DFT results

r2SCAN+rVV10 predicts that UHg₂RbCl₆ (P3̄m1) has a distance between the nearest uranium and chlorine atoms of 2.53 Å, a distance between the nearest rubidium and chlorine atoms of 3.29 Å and a distance between the nearest mercury and chlorine atoms of 3.91 Å.